Calculated properties

Crystal  Case  Method  Mean bond length ⟨r⟩ of the stretching bonds [Å]
alpha-cristobalite SiO₂ (101) surface carrying 4.9 × 10¹⁴ single silanols/cm²  band of the O-H stretch of weakly hydrogen-bonded OH bonded to Si (the higher in wavenumber of 2 such; 3 modes per cell) at the reacting site before the step O-H* + MoOCl4 → O-MoOCl3* + HCl, cell area 1.6 nm²  rev-vdW-DF2  0.976